formula & space group & system & method & remark & integrated spin density summed over all O sites [electrons] & integrated spin density summed over all P sites [electrons] & integrated spin density summed over all Si sites [electrons] \\
\hline
alpha-quartz SiO2 & P3221 & P on O's site, charge +1, spin 1, about C1 symmetry & r2SCAN on HSE06 geometries & the ground state is unsure & 0.38 & 1.53 & 0.09 \\